ordered Sn0.5Si0.25Ge0.25 (P6_3mc) by SCAN (remark: doubtful: it includes the strain energy of another functional's geometry) → excess enthalpy over a mechanical mixture of P63/mmc SnGe and P63/mmc SnSi 7.492 meV/atom